crystal & symmetry & case & functional & remark & result \\
\hline
AlGe2Si2As & P3m1 & (11-21) surface & r2SCAN meta-GGA & may be polar & E$_{surf}$ 1.25 J m⁻² \\
AlWSi$_{2}$ON$_{4}$F & R3m, rhombohedral & - & r2SCAN meta-GGA & - & volume 10.7 A^3/atom \\